First-principles data

SRO (C2/m, no. 12) by DFT (r2SCAN) -> vibrational contribution to the free energy at 50 K 66 meV atom⁻¹, vibrational contribution to the free energy at 100 K 64 meV atom⁻¹, vibrational contribution to the free energy at 200 K 56 meV atom⁻¹, vibrational contribution to the free energy at 298 K 40 meV atom⁻¹, vibrational contribution to the free energy at 600 K -46 meV atom⁻¹, vibrational contribution to the free energy at 1000 K -214 meV atom⁻¹